DFT results

Formula & System & Functional & Remark & Equilibrium defect charge state for E$_{F}$ at the orthorhombic Hf$_{0.5}$Zr$_{0.5}$O$_{2}$ VBM [e] & Preferred charge state with E$_{F}$ at the bottom of the conduction band of orthorhombic Hf$_{0.5}$Zr$_{0.5}$O$_{2}$ [e] \\
\hline
O interstitial defect in the vicinity of the orthorhombic Hf$_{0.5}$Zr$_{0.5}$O$_{2}$(100)/a-SiO$_{2}$ interface & in a-SiO$_{2}$, 1.3 Å from interface 1, nearest neighbours 1 O + 1 Si (q = 0) and 1 Hf + 1 Si (q = -2) & HISS & one site in one model; shallow levels aren't counted & 0.00 & -2 \\